Computed values

| formula | space group | functional | result |
|---|---|---|---|
| Zn6La2Si3 | P-62m | r2SCAN | Zn–Si nearest-neighbor distance 2.47 Å; La–Si nearest-neighbor distance 3.16 Å |
| AgBiSe2 | Fdd2 | r2SCAN+rVV10 | silver electric field gradient (Vzz) -2.51 ×10²¹ V/m²; asymmetry parameter of the electric field gradient at Ag 0.21; bismuth electric field gradient (Vzz) -5.24 ×10²¹ V/m²; asymmetry parameter of the electric field gradient at Bi 0.06; absolute value of the nuclear quadrupole coupling constant of bismuth 53.4 MHz; frequency of the uppermost Bi NQR line 8.90 MHz |
| RbKTcF6 | P-31c | HSE06 | computed smallest direct band-gap energy Eg,dir 5.81 eV |
| SnIn3Sc12 | P4/mmm | r2SCAN | shear modulus μ 41.3 GPa; E-modulus 103 GPa; Poisson's ratio 0.24; ρ 4.50 g cm⁻³; bulk modulus B 66.6 GPa; Ranganathan–Ostoja-Starzewski anisotropy index 0.41 |
| Ba4Sb2O | I4mm | r2SCAN+rVV10 | 2p-projected electron count per O site in the occupied bands 5.3; occupied O 2p band centre relative to the VBM -2.84 eV |
| AlIn2La | P4/mmm | r2SCAN | width of the photon-energy range with hyperbolic dispersion 0.00 eV; ⟨ε2^inter⟩ (800–2500 nm) 33 |
| NH4AgMoS4 | I-4 | HSE06 | computed band gap Eg 2.0 eV |
| Cd2(CN2)F2 | C2/m | HSE06 | computed smallest direct band-gap energy Eg,dir 3.82 eV; computed electronic band gap Eg with SOC included 3.47 eV |